Compound & Symmetry & Theory & Remark & Enthalpy of mixing ΔH$_{mix}$ from the Cm end members In$_5$GaAs$_2$Sb$_4$ and In$_5$GaP$_2$Sb$_4$ [meV per atom] \\
\hline
In$_5$GaAsPSb$_4$ & Cm & M06-SX & doubtful: it includes the strain energy of another functional's geometry & -0.055 \\